First-principles data

According to DFT-PBE, the (100) monoclinic B$_{3}$Al$_{2}$As$_{5}$ surface (#5) (thickness t = 16.5 Å) has an ionization potential (IP) of 4.63 eV.